Calculated properties

Compound  Method  Result
Sn incorporated in Si(001) at ε = +4% under Sb exposure with Δμ(Sb) = −0.8 eV  Ours   (r2SCAN)  surface free energy 1.07 J/m²; clearing potential Δμ_clear -1.16 eV; separation from the nearest phase boundary 0.27 eV; segregation energy (E_segr) -0.296 eV
Ge incorporated in Si(001) at ε = −3% under I exposure with Δμ(I) = −0.5 eV  Ours   (LDA)  surface free energy 0.731 J/m²; average surface stress f -0.0666 N/m; separation from the nearest phase boundary 0.58 eV; segregation energy (E_segr) -0.0303 eV